Within r2SCAN+rVV10, C$_7$H$_6$N$_4$S (#2) is found to have a S 3p PDOS per atom integrated over occupied states of 3.4 and a S 3p-band center vs. VBM (occupied states) of -4.07 eV. Within r2SCAN, Zr$_3$Co$_6$Ga$_2$ intermetallic (#229) is found to have a Zr 4d PDOS per atom integrated over occupied states of 3.1, a mean energy of the filled zirconium 4d states measured from the Fermi level of -2.29 eV, a Co 3d PDOS per atom integrated over occupied states of 7.8, a mean energy of the filled cobalt 3d states measured from the Fermi level of -2.51 eV, a Ga 4s PDOS per atom integrated over occupied states of 1.2 and a mean energy of the filled gallium 4s states measured from the Fermi level of -7.58 eV.